Calculated properties

When an O vacancy with added 2 H (charge +4; at the interface; nearest its centre are O at 1.6 Å, In at 1.7 Å and O at 2.3 Å) in a stack of amorphous In3GaZn2O8 with an amorphous HfO2 overlayer is calculated with PBEsol on HSE06 geometries (remark: atoms' shifts narrowly missed their lab check; one small model of the interface; includes a wider rearrangement of the stack; the passivant doesn't stay bonded at the defect), the initial-state O 1s XPS shift produced by the defect at a single atomic site 2.9 Å from its center is 0.85 eV, the initial-state Zn 2p XPS shift produced by the defect at a single atomic site 2.9 Å from its center is 0.71 eV, the initial-state Hf 4f XPS shift produced by the defect at a single atomic site 3.0 Å from its center is 0.28 eV, the initial-state O 1s XPS shift produced by the defect at a single atomic site 3.3 Å from its center is 0.67 eV, the initial-state In 3d XPS shift produced by the defect at a single atomic site 3.5 Å from its center is 0.65 eV and the initial-state O 1s XPS shift produced by the defect at a single atomic site 3.6 Å from its center is 1.40 eV. When Cl–H bond scission in adsorbed HCl on Ir(111) with a Cl precoverage of 7.8 × 10^14 cm⁻² (surface cell area 1.03 nm²) is calculated with harmonic transition-state theory on optB88-vdW//rev-vdW-DF2 (remark: the same calculation in rev-vdW-DF2 missed its lab check on clean surfaces' barriers; the search may have missed a lower arrangement of the layer), the log₁₀ of the forward rate constant k_f (s⁻¹) at 200 °C is 5.4, the log₁₀ of the forward rate constant k_f (s⁻¹) at 300 °C is 6.5, the log₁₀ of the forward rate constant k_f (s⁻¹) at 400 °C is 7.3, the log10 of the backward rate constant in site⁻¹ s⁻¹ at 300 °C and unit coverages is 7.8 and the log10 of the reactive sticking coefficient at 300 °C, neglecting site blocking by the layer is -5.8. When Zr(NMe2)4 adsorbed on bare α-quartz SiO2(0001), closed by siloxane bridges (not dissociated, surface concentration 0.70E14 cm-2) is calculated with rev-vdW-DF2//r2SCAN+rVV10 (remark: not checked against measurements), the E_ad (negative values indicate attraction to the surface) is -0.55 eV. When a Mo(PF3)2 surface species on tetragonal MoSi2(110) with Mo and Si in the outermost layer is calculated with RPBE//rev-vdW-DF2 (remark: the same calculation in rev-vdW-DF2 missed its lab check; a ligand is bound by another atom than usual), the formation energy ΔE_f with respect to solid molybdenum and gaseous HF, PH3 and H2 is -2.32 eV.